First-principles data

MnP-type NiSi (space group Pnma, orthorhombic) (uniaxial strain ∥ [010]: +2.25%) was studied in r²SCAN, where its longest Ni bond length in the first coordination shell equals 2.699 Å and its average lateral strain equals -0.911 %.